Computed values

## Ba12PdPt5 in C2/m
r2SCAN+rVV10 results
DOS at E_F with SOC: 0.48 per eV per atom